Calculated properties

With r2SCAN, we obtain for Cd2Mg9Ba [No. 141] a magnetic moment per atom of 0.00 μB per atom. With phonons at Γ and the response to a field (r²SCAN), we obtain for Al2BeS4 [No. 82] (temperature: 600, bands: hse06, carriers: holes, doping: 19) a zero-frequency dielectric constant ε(0) given to AMSET of 7.3 and an effective POP energy of 60 meV. With r²SCAN with the gap of HSE06, with independent particles, we obtain for La2Ba2O5 [No. 64] a maximum principal long-wavelength index of refraction of 2.06 and a Wemple–DiDomenico oscillator energy of 9.1 eV. With r²SCAN+rVV10, we obtain for Sn4Na3S8 [No. 10] a bulk modulus of 37 GPa. Calculations on ZnInON [Pca21] with TASK yield a computed energy difference ΔEg between the smallest direct and fundamental band gaps in TASK of 0.00 eV. With DD-RSH-CAM with spin-orbit coupling, we obtain for Ti3Y4O12 [No. 2] a computed electronic band gap of 5.59 eV. With r²SCAN+U, we obtain for SrLaMnTaO6 [Pc] a shear modulus of 66 GPa and a tensile modulus of 172 GPa. Calculations on Sn4Ga2Mn6Hf [No. 191] with r2SCAN yield a shear modulus of 58 GPa and a tensile modulus of 141 GPa. Calculations on Ga2GeTe [No. 122] with r2SCAN yield a bulk modulus of 53 GPa. With r²SCAN+rVV10, harmonic, we obtain for Ni7SbAs2 [No. 185] (element: Sb) a frequency of the lowest-lying optic mode at the Brillouin-zone centre (r²SCAN, imaginary taken as negative) of 33 cm^-1, a highest Γ-point phonon frequency without LO-TO splitting (r2SCAN) of 310 cm^-1, a lowest cell-doubling phonon frequency (r2SCAN, negative if imaginary) of 22 cm^-1, a r²SCAN minimum phonon frequency (negative if imaginary, otherwise set to 0) of 0 cm^-1, a phonon cutoff frequency from r2SCAN of 311 cm^-1 and an average phonon frequency ⟨ω⟩ calculated with r2SCAN of 169 cm^-1. With phonons alone in r²SCAN, at 300 K, we obtain for Nb2B3 [No. 63] a r2SCAN electron mean free path at 300 K, including any spin-orbit correction of 9.8 nm and a resistivity due to electron-phonon scattering at 300 K of 11.90 μΩ cm. With r2SCAN, we obtain for the (0 0 1) surface plane of Fe5Mn [No. 38] a γ_surf of 2.40 J/m².